First-principles data

SiOCH model surface of methylated a-SiO2 (2.8 Si-CH3/nm², 1.4 OH/nm²), reaction [C4H9O3P]H* + MoO2Cl2 → [C4H9O3P]MoO2Cl* + HCl at a full inhibitor layer of butylphosphonic acid (bound by BuPO3H2 + OH* → PC4H10O3* + H2O; 0.7 per nm²), A = 1.45 nm², P = 10 Pa by transition-state theory on HSE06-D3(BJ)//r2SCAN+rVV10 (remark: not checked against measurements; from a constrained structure, not a true saddle; one patch of a glass that a learned potential made; the constraint may raise the top; the slab may have a lower form; with estimated vibrations) => log10 of the net rate per site in s⁻¹ at 250 °C, ignoring competing reactions 3.3, log10 of the net rate per site in s⁻¹ at 400 °C, ignoring competing reactions 2.6, log10 of the net rate per site in s⁻¹ at 550 °C, ignoring competing reactions 2.1
bare Cu(111), reaction C2H3O2* + NH3 → AcOH + NH2* at a full inhibitor layer of acetic acid (bound by AcOH → C2H3O2* + ½ H2; 6.7 per nm²), 1.48 nm² cell, gas at 10 Pa by transition-state theory on r2SCAN+rVV10 (remark: this method missed its lab check on layers' densities and losses; includes a rearrangement of the surface; other bonds change too) => log10 of the net rate per site in s⁻¹ at 150 °C, ignoring competing reactions -4.9, log10 of the net rate per site in s⁻¹ at 250 °C, ignoring competing reactions -3.1, log10 of the net rate per site in s⁻¹ at 350 °C, ignoring competing reactions -2.2, log10 of the net rate per site in s⁻¹ at 450 °C, ignoring competing reactions -1.8
amorphous Si3N4 surface with 4.3 NH2 nm⁻² and 4.3 NH nm⁻², reaction N-H* + MoO2Cl2 → N-MoO2Cl* + HCl at a full inhibitor layer of HCOOH (bound by HCOOH + NH2* → CHO2* + NH3; 4.3 per nm²), less one molecule per cell,, A = 1.16 nm², P = 10 Pa by transition-state theory on ωB97M-V//r2SCAN+rVV10 (remark: not checked against measurements; its edge-sharing tetrahedra may be unusually reactive; one patch of a glass that a learned potential made; the slab has a lower form; with estimated vibrations) => log10 of the net rate per site in s⁻¹ at 250 °C, ignoring competing reactions -1.6, log10 of the net rate per site in s⁻¹ at 400 °C, ignoring competing reactions -1.1, log10 of the net rate per site in s⁻¹ at 550 °C, ignoring competing reactions -0.9
pristine Co(0001), reaction [C4H9S]* + Hf(NMe2)4 → NMe2* + [C4H9S]Hf(NMe2)3 (Hf(NMe2)4 = tetrakis(dimethylamido)hafnium) at a full inhibitor layer of butanethiol (bound by BuSH → C4H9S* + ½ H2; 6.1 per nm²), A = 1.47 nm², P = 10 Pa by transition-state theory on r2SCAN+rVV10 (remark: not checked against measurements; a surface atom is drawn up, over an unknown barrier; an inhibitor lifts off the surface, over an unknown barrier; from a constrained structure, not a true saddle; the final products' energy is unknown; with estimated vibrations) => log10 of the net rate per site in s⁻¹ at 150 °C, ignoring competing reactions -54.0, log10 of the net rate per site in s⁻¹ at 250 °C, ignoring competing reactions -44.7, log10 of the net rate per site in s⁻¹ at 350 °C, ignoring competing reactions -38.4
bare Ru(0001), reaction HfCp(NMe2)3 → Hf(C5H5)(NMe2)2* + NMe2* (HfCp(NMe2)3 = (cyclopentadienyl)tris(dimethylamido)hafnium) at a full inhibitor layer of 1-hexyne (bound by BuCCH → C6H9* + ½ H2; 6.3 per nm²), 1.57 nm² cell, gas at 10 Pa by transition-state theory on optB88-vdW//r2SCAN+rVV10 (remark: not checked against measurements; a surface atom is drawn up, over an unknown barrier; from a constrained structure, not a true saddle; the final products' energy is unknown; with estimated vibrations) => log10 of the net rate per site in s⁻¹ at 150 °C, ignoring competing reactions -108.1, log10 of the net rate per site in s⁻¹ at 250 °C, ignoring competing reactions -88.8, log10 of the net rate per site in s⁻¹ at 350 °C, ignoring competing reactions -75.6
a-Al2O3 with an OH site density of 7.2 sites/nm², reaction O-H* + MoO2Cl2 → O-MoO2Cl* + HCl at a full inhibitor layer of 1-octanethiol (bound by OctSH + OH* → C8H17S* + H2O; 4.5 per nm²), less one molecule per cell,, A = 1.11 nm², P = 10 Pa by transition-state theory on r2SCAN+rVV10 (remark: not checked against measurements; one patch of a glass that a learned potential made; the slab has a lower form; with estimated vibrations) => log10 of the net rate per site in s⁻¹ at 250 °C, ignoring competing reactions -0.5, log10 of the net rate per site in s⁻¹ at 400 °C, ignoring competing reactions -0.5, log10 of the net rate per site in s⁻¹ at 550 °C, ignoring competing reactions -0.4
a-TiO2 with an OH site density of 4.1 sites/nm², reaction RuCpEt(CO)2 → Ru(C5H5)Et(CO)* + CO (RuCpEt(CO)2 = dicarbonyl(cyclopentadienyl)(ethyl)ruthenium), A = 1.46 nm², P = 10 Pa by transition-state theory on HSE06-D3(BJ)//r2SCAN+rVV10 (remark: r2SCAN+rVV10 missed its lab check on sticking probabilities; one patch of a glass that a learned potential made; with estimated vibrations) => log10 of the net rate per site in s⁻¹ at 150 °C, ignoring competing reactions -14.4, log10 of the net rate per site in s⁻¹ at 250 °C, ignoring competing reactions -12.0, log10 of the net rate per site in s⁻¹ at 350 °C, ignoring competing reactions -10.3, log10 of the net rate per site in s⁻¹ at 450 °C, ignoring competing reactions -9.0
Si(100)-(2×1):H with one H per dimer atom, reaction GeH4 → GeH3* + H* (opening one of the surface's Si-Si bonds), A = 1.18 nm², P = 10 Pa by transition-state theory on r2SCAN+rVV10 (remark: this method missed its lab check on sticking probabilities) => log10 of the net rate per site in s⁻¹ at 150 °C, ignoring competing reactions -23.2, log10 of the net rate per site in s⁻¹ at 250 °C, ignoring competing reactions -18.3, log10 of the net rate per site in s⁻¹ at 350 °C, ignoring competing reactions -14.9, log10 of the net rate per site in s⁻¹ at 450 °C, ignoring competing reactions -12.5
amorphous HfO2 with 6.7 OH per nm², reaction O-[C5H13O2Si]* + Ru(EtCp)2 → O-Ru(EtCp)* + [C5H13O2Si]EtCp* (Ru(EtCp)2 = bis(ethylcyclopentadienyl)ruthenium) at a full inhibitor layer of trimethoxy(propyl)silane (bound by Si(nPr)(OMe)3 + H* → SiC5H13O2* + CH4O; 2.5 per nm²), less one molecule per cell,, 1.19 nm² cell, gas at 10 Pa by transition-state theory on optB88-vdW//r2SCAN+rVV10 (remark: not checked against measurements; from a constrained structure, not a true saddle; one patch of a glass that a learned potential made; the final products' energy is unknown; with estimated vibrations) => log10 of the net rate per site in s⁻¹ at 150 °C, ignoring competing reactions -54.2, log10 of the net rate per site in s⁻¹ at 250 °C, ignoring competing reactions -44.1, log10 of the net rate per site in s⁻¹ at 350 °C, ignoring competing reactions -37.3
pristine W(110), reaction MoOCl4 → MoOCl3* + Cl* at a full inhibitor layer of trimethoxy(propyl)silane (bound by Si(nPr)(OMe)3 → SiC5H13O2* + CH2O* + ½ H2; 2.0 per nm²), A = 1.48 nm², P = 10 Pa by transition-state theory on rev-vdW-DF2//r2SCAN+rVV10 (remark: not checked against measurements; a product has no bond to the surface, and might desorb; each molecule is taken to wait as the bound ion; the adsorbed precursor is ionized, so this holds only at about one per cell; the inhibitors move aside, over an unknown barrier; the product can fall back, so it assumes a further step that takes 1 s; with estimated vibrations) => log10 of the net rate per site in s⁻¹ at 250 °C, ignoring competing reactions -1.6, log10 of the net rate per site in s⁻¹ at 400 °C, ignoring competing reactions -1.5, log10 of the net rate per site in s⁻¹ at 550 °C, ignoring competing reactions -1.5
pristine Mo(110), reaction Mo(C6H6)2 → C12H11Mo* + H* (by C-H scission) at a full inhibitor layer of bis(dimethylamino)dimethylsilane (bound by SiMe2(NMe2)2 → SiC6H17N2* + ½ H2; 2.0 per nm²), less one molecule per cell,, A = 1.54 nm², P = 10 Pa by transition-state theory on optB88-vdW//r2SCAN+rVV10 (remark: not checked against measurements; a structure isn't fully relaxed; an unconfirmed saddle; assumes that the H is carried off; its electronic state is in doubt; the inhibitors move aside, over an unknown barrier; with estimated vibrations) => log10 of the net rate per site in s⁻¹ at 150 °C, ignoring competing reactions 4.2, log10 of the net rate per site in s⁻¹ at 250 °C, ignoring competing reactions 4.2, log10 of the net rate per site in s⁻¹ at 350 °C, ignoring competing reactions 4.1
bare TiN(100), reaction [C4H9O3P]H* + Ru(EtCp)(dmpd) → [C4H9O3P]Ru(EtCp)* + Hdmpd (Ru(EtCp)(dmpd) = (2,4-dimethylpentadienyl)(ethylcyclopentadienyl)ruthenium) at a full inhibitor layer of butylphosphonic acid (bound by BuPO3H2 → PC4H10O3* + ½ H2; 5.6 per nm²), less one molecule per cell,, 1.78 nm² cell, gas at 10 Pa by transition-state theory on rev-vdW-DF2//r2SCAN+rVV10 (remark: not checked against measurements; from a constrained structure, not a true saddle; the final products' energy is unknown; with estimated vibrations) => log10 of the net rate per site in s⁻¹ at 150 °C, ignoring competing reactions -49.3, log10 of the net rate per site in s⁻¹ at 250 °C, ignoring competing reactions -40.2, log10 of the net rate per site in s⁻¹ at 350 °C, ignoring competing reactions -33.9
clean NiSi(010) (Pnma setting, b the shortest axis), reaction SiMe3(NMe2) → C5H14NSi* + H* (by C-H scission; SiMe3(NMe2) = (dimethylamino)trimethylsilane), A = 1.13 nm², P = 10 Pa by transition-state theory on rev-vdW-DF2//r2SCAN+rVV10 (remark: this method missed its lab check on sticking probabilities; assumes that the H is carried off; the slab has a lower form; with estimated vibrations) => log10 of the net rate per site in s⁻¹ at 150 °C, ignoring competing reactions 0.4, log10 of the net rate per site in s⁻¹ at 250 °C, ignoring competing reactions -0.1, log10 of the net rate per site in s⁻¹ at 350 °C, ignoring competing reactions -0.5, log10 of the net rate per site in s⁻¹ at 450 °C, ignoring competing reactions -0.8
Si0.5Ge0.5(100)-(2×1), with one H on each dimer atom, reaction Si-H* + HfCl4 → Si-Cl* + HfHCl3, 1.22 nm² cell, gas at 10 Pa by transition-state theory on r2SCAN+rVV10 (remark: this method missed its lab check on sticking probabilities; one random arrangement of the alloy) => log10 of the net rate per site in s⁻¹ at 150 °C, ignoring competing reactions -9.1, log10 of the net rate per site in s⁻¹ at 250 °C, ignoring competing reactions -7.2, log10 of the net rate per site in s⁻¹ at 350 °C, ignoring competing reactions -6.1, log10 of the net rate per site in s⁻¹ at 450 °C, ignoring competing reactions -5.3
native copper oxide modeled as Cu2O(100) with 5.6 bridging OH nm⁻², reaction OH* + aniline → NHPh* + H2O, A = 1.43 nm², P = 10 Pa by transition-state theory on rev-vdW-DF2//r2SCAN+rVV10 (remark: this method missed its lab check on sticking probabilities) => log10 of the net rate per site in s⁻¹ at 150 °C, ignoring competing reactions 0.7, log10 of the net rate per site in s⁻¹ at 250 °C, ignoring competing reactions 0.3, log10 of the net rate per site in s⁻¹ at 350 °C, ignoring competing reactions 0.2, log10 of the net rate per site in s⁻¹ at 450 °C, ignoring competing reactions 0.0
hydroxylated monoclinic ZrO2(-111) with 4.5 bridging OH nm⁻², reaction [C4H8O]H* + Ru(EtCp)2 → [C4H8O]Ru(EtCp)* + EtCpH (Ru(EtCp)2 = bis(ethylcyclopentadienyl)ruthenium) at a full inhibitor layer of butanal (bound by butanal + H* → C4H9O*; 3.0 per nm²), A = 1.33 nm², P = 10 Pa by transition-state theory on optB88-vdW//r2SCAN+rVV10 (remark: not checked against measurements; from a constrained structure, not a true saddle; the separated products may be too high; with estimated vibrations) => log10 of the net rate per site in s⁻¹ at 150 °C, ignoring competing reactions -14.1, log10 of the net rate per site in s⁻¹ at 250 °C, ignoring competing reactions -11.8, log10 of the net rate per site in s⁻¹ at 350 °C, ignoring competing reactions -10.2
AlN(0001) slab in which three of every four top aluminum atoms carry NH2 and the fourth carries NH3, reaction N-H* + Hf(OtBu)4 → N-Hf(OtBu)3* + tBuOH (Hf(OtBu)4 = tetrakis(tert-butoxo)hafnium), A = 1.00 nm², P = 10 Pa by transition-state theory on r2SCAN+rVV10 (remark: this method missed its lab check on sticking probabilities; crowded by its periodic images; the polar slab has an unscreened field) => log10 of the net rate per site in s⁻¹ at 150 °C, ignoring competing reactions -7.3, log10 of the net rate per site in s⁻¹ at 250 °C, ignoring competing reactions -7.2, log10 of the net rate per site in s⁻¹ at 350 °C, ignoring competing reactions -7.3, log10 of the net rate per site in s⁻¹ at 450 °C, ignoring competing reactions -7.3
amorphous Ta2O5 with 4.7 OH per nm², reaction O-H* + MoO2(acac)2 → O-MoO2(acac)* + Hacac (MoO2(acac)2 = bis(acetylacetonato)dioxomolybdenum), 1.27 nm² cell, gas at 10 Pa by transition-state theory on rev-vdW-DF2//r2SCAN+rVV10 (remark: this method missed its lab check on sticking probabilities; a higher saddle may lie on the way; a lower path may exist; one patch of a glass that a learned potential made; the slab has a lower form) => log10 of the net rate per site in s⁻¹ at 150 °C, ignoring competing reactions 4.2, log10 of the net rate per site in s⁻¹ at 250 °C, ignoring competing reactions 4.1, log10 of the net rate per site in s⁻¹ at 350 °C, ignoring competing reactions 4.1, log10 of the net rate per site in s⁻¹ at 450 °C, ignoring competing reactions 4.0
bare Pt(111), reaction HfCl4 → HfCl3* + Cl* at a full inhibitor layer of acetic acid (bound by AcOH → C2H3O2* + ½ H2; 7.2 per nm²), 1.67 nm² cell, gas at 10 Pa by transition-state theory on rev-vdW-DF2//r2SCAN+rVV10 (remark: not checked against measurements; a higher saddle may lie on the way; from a constrained structure, not a true saddle; includes a rearrangement of the surface; the inhibitors move aside, over an unknown barrier; the top may be a constrained point on the way into the layer; with estimated vibrations) => log10 of the net rate per site in s⁻¹ at 150 °C, ignoring competing reactions -4.9, log10 of the net rate per site in s⁻¹ at 250 °C, ignoring competing reactions -4.1, log10 of the net rate per site in s⁻¹ at 350 °C, ignoring competing reactions -3.5